Simulation summary

W3As4 (I4/mmm) (on the lattice of W3Si4) was studied in rev-vdW-DF2, where its density of states within about 0.2 eV of the Fermi level equals 0.466 states/eV per atom.
CuIrNiAl (Pmmm) was studied in DFT (PBEsol), where its density of states within about 0.2 eV of the Fermi level equals 0.434 states/eV per atom, its mean Fermi velocity equals 3.743 10⁵ m/s, its Poisson's ratio (Hill average) equals 0.332, its longitudinal speed of sound in a polycrystal equals 5.341 km/s, its transverse speed of sound in a polycrystal equals 2.679 km/s and its elastic Debye temperature equals 388.2 K.
Within DFT (PBEsol), W5Co (Cmmm) (-1.5% uniaxial strain along [100]) is found to have a density of states within about 0.2 eV of the Fermi level of 0.849 states/eV per atom, a spin polarisation near the Fermi level of -31.47 %, a largest spin moment on one atom of 1.225 μB, an energy relative to the unstrained cell of 3.403 meV/atom and a uniaxial stress, positive in tension of -4.870 GPa.
Within DFT (PBEsol), Hf3Ta3In2 (I4mm) is found to have a density of states within about 0.2 eV of the Fermi level of 0.726 states/eV per atom, a shear modulus (Hill average) of 60.44 GPa, a Young's modulus (Hill average) of 157.5 GPa, an elastic constant C11 of 243.9 GPa, an elastic constant C12 of 68.86 GPa and an elastic constant C13 of 106.9 GPa.
AlIn2N2P (P3m1) (+3.38% shear strain between [11-20] and [1-100]) was studied in DFT (r2SCAN), where its density of states within about 0.2 eV of the Fermi level equals 0.091 states/eV per atom, its energy relative to the unstrained cell equals 2.689 meV/atom and its shear stress equals 1.504 GPa.
Within optB88-vdW, Co3Ag3Cu (Cm) is found to have a density of states within about 0.2 eV of the Fermi level of 1.050 states/eV per atom, a spin polarisation near the Fermi level of -70.71 % and a largest spin moment on one atom of 1.734 μB.
Within mBEEF, Hf2VW3 (P4/mmm) (on the lattice of Ta2VW3) is found to have a density of states within about 0.2 eV of the Fermi level of 1.277 states/eV per atom.
Ni5Cu2Au2 (Immm) (+1% biaxial strain in the (001) plane) was studied in DFT (PBEsol), where its density of states within about 0.2 eV of the Fermi level equals 1.386 states/eV per atom, its spin polarisation near the Fermi level equals -60.73 %, its largest spin moment on one atom equals 0.366 μB, its energy relative to the unstrained cell equals 2.363 meV/atom and its mean in-plane stress, positive in tension equals 3.099 GPa.
Within WC, a sheet of LiC12 is found to have a density of states within about 0.2 eV of the Fermi level of 0.169 states/eV per atom.
Within DFT (r2SCAN), MnPtSi2 (P21) is found to have a density of states within about 0.2 eV of the Fermi level of 0.317 states/eV per atom, a spin polarisation near the Fermi level of 16.52 % and a largest spin moment on one atom of 1.660 μB.
Within hybrid DFT (HSE06), Cu3AuSn6 (R-3m) (-3% uniaxial strain along [0001]) is found to have a density of states within about 0.2 eV of the Fermi level of 0.341 states/eV per atom, an energy relative to the unstrained cell of 4.857 meV/atom and a uniaxial stress, positive in tension of -2.350 GPa.
Fe2MnNi (Fm-3m) was studied in hybrid DFT (HSE06), where its density of states within about 0.2 eV of the Fermi level equals 0.365 states/eV per atom, its spin polarisation near the Fermi level equals -35.43 % and its largest spin moment on one atom equals 4.034 μB.
Within LAK, MoRh3Co2 (P-6m2) is found to have a density of states within about 0.2 eV of the Fermi level of 0.700 states/eV per atom, a spin polarisation near the Fermi level of -28.00 % and a largest spin moment on one atom of 2.117 μB.
Within rMS-RPBEl, HfTiP (P-62m) (+0.5% uniaxial strain along [11-20]) is found to have a density of states within about 0.2 eV of the Fermi level of 0.874 states/eV per atom, an energy relative to the unstrained cell of 0.338 meV/atom and a uniaxial stress, positive in tension of 1.180 GPa.
Within MS-PBEl, Mn2IrIn (F-43m) (on the lattice of Mn2CoIn) is found to have a density of states within about 0.2 eV of the Fermi level of 0.562 states/eV per atom, a mean Fermi velocity of 4.328 10⁵ m/s, a spin polarisation near the Fermi level of -11.00 % and a largest spin moment on one atom of 3.544 μB.
NbPdNi2Si4 (Pm) (on the lattice of HfPdNi2Si4) was studied in DFT (r2SCAN), where its density of states within about 0.2 eV of the Fermi level equals 0.361 states/eV per atom.
W2Ru5 (R-3m) was studied in GAM, where its density of states within about 0.2 eV of the Fermi level equals 1.155 states/eV per atom.
Within DFT (PBEsol), In2CaGe (Fm-3m) is found to have a density of states within about 0.2 eV of the Fermi level of 0.338 states/eV per atom and a mean Fermi velocity of 9.716 10⁵ m/s.
RuCu3Al5 (I-4m2) (+2.4% uniaxial strain along [100]) was studied in DFT (r2SCAN), where its density of states within about 0.2 eV of the Fermi level equals 0.461 states/eV per atom, its energy relative to the unstrained cell equals 3.777 meV/atom and its uniaxial stress, positive in tension equals 3.470 GPa.
ZrNb2C2 (Immm) was studied in rev-vdW-DF2, where its density of states within about 0.2 eV of the Fermi level equals 0.315 states/eV per atom.
Hf3SiO (Cmcm) was studied in AM05, where its density of states within about 0.2 eV of the Fermi level equals 0.298 states/eV per atom.
TiVS2Se2 (P-3m1) was studied in DFT-LDA, where its density of states within about 0.2 eV of the Fermi level equals 0.571 states/eV per atom, its largest spin moment on one atom equals 0.000 μB and its spin polarisation near the Fermi level equals 3.62 %.
CdMnOS (P4/nmm) was studied in DFT (PBEsol) (remark: not the ground state), where its density of states within about 0.2 eV of the Fermi level equals 0.307 states/eV per atom, its spin polarisation near the Fermi level equals 25.05 % and its largest spin moment on one atom equals 3.928 μB.
Ta2W3Mo2 (R-3m) (-1% biaxial strain in the (0001) plane) was studied in r²SCAN+SOC, where its density of states within about 0.2 eV of the Fermi level equals 0.357 states/eV per atom.
CrRh4 (I4/m) was studied in DFT-LDA, where its density of states within about 0.2 eV of the Fermi level equals 1.146 states/eV per atom, its spin polarisation near the Fermi level equals 15.62 % and its largest spin moment on one atom equals 1.735 μB.
Within DFT (r2SCAN), BaYMn4P4 (P4/mmm) (at 3 GPa) is found to have a density of states within about 0.2 eV of the Fermi level of 0.377 states/eV per atom, a spin polarisation near the Fermi level of -9.01 %, a shear modulus (Hill average) of 71.59 GPa, a Young's modulus (Hill average) of 178.6 GPa, an elastic constant C11 of 217.4 GPa and an elastic constant C12 of 112.7 GPa.
HfZr4Zn5 (P4/mmm) (-0.8% uniaxial strain along [100]) was studied in HSEsol+SOC, where its density of states within about 0.2 eV of the Fermi level equals 0.186 states/eV per atom.
MoMn2AlB4 (Pmmm) was studied in DFT (r2SCAN), where its density of states within about 0.2 eV of the Fermi level equals 0.377 states/eV per atom, its spin polarisation near the Fermi level equals -36.39 %, its shear modulus (Hill average) equals 152.4 GPa, its Young's modulus (Hill average) equals 371.3 GPa, its largest spin moment on one atom equals 2.065 μB and its Poisson's ratio (Hill average) equals 0.218.
Within AM05, ScPdSn (P-62m) (+1% uniaxial strain along [0001]) is found to have a density of states within about 0.2 eV of the Fermi level of 0.369 states/eV per atom.
VNi2Zn3 (P4/mmm) (on the lattice of NbNi2Zn3) was studied in AM05, where its density of states within about 0.2 eV of the Fermi level equals 0.625 states/eV per atom.
Within r²SCAN+rVV10, Y2NiPdSn (Imm2) is found to have a density of states within about 0.2 eV of the Fermi level of 0.552 states/eV per atom.
Ba2NiP2 (I4/mmm) was studied in DFT (PBEsol), where its density of states within about 0.2 eV of the Fermi level equals 0.858 states/eV per atom, its spin polarisation near the Fermi level equals -14.40 % and its largest spin moment on one atom equals 0.451 μB.